Calculated properties

AlN (aluminium nitride), nitrogen–nitrogen complex (N_i–N_i), Cs-symmetric defect, net charge +2
functional: HSE06 at r²SCAN's lattice
shortest N–N bond length at the defect: 1.257 Å